First-principles data

reaction Cu(cod)* → Cu(cyclo[CCH2CH2CHCHCH2CH2CH])* + H* on Al-terminated θ-CuAl2(001), cod: 1,5-cyclooctadiene; harmonic transition-state theory on optB88-vdW//rev-vdW-DF2 (remark: the same calculation in rev-vdW-DF2 missed its lab check on barriers; the surface itself rearranges); log10 of the backward rate constant in s⁻¹ (300 °C, per site at unit coverages) 5.7
the reaction star-C4* → CCC* + C* on Ir(211), star-C4: three bare carbon atoms around a fourth; harmonic transition-state theory on RPBE//rev-vdW-DF2; log10 of the backward rate constant in s⁻¹ (300 °C, per site at unit coverages) -1.4
SiH2F_ads → SiHF_ads + H_ads on silicon-terminated tetragonal WSi2(112); harmonic transition-state theory on r2SCAN+rVV10//rev-vdW-DF2 (remark: the same calculation in rev-vdW-DF2 missed its lab check on barriers; the surface itself rearranges); log10 of the backward rate constant in s⁻¹ (300 °C, per site at unit coverages) 3.3
surface decomposition of CH3C(CH3)NH* to CH3C(CH3)N* + H* on the Al termination of Al3Ta(110); harmonic transition-state theory on r2SCAN+rVV10//rev-vdW-DF2 (remark: the same calculation in rev-vdW-DF2 missed its lab check on barriers; a structure isn't fully relaxed; the program warned about an electronic state; a lower minimum than the products' lies just after the saddle); log10 of the backward rate constant in s⁻¹ (300 °C, per site at unit coverages) 2.4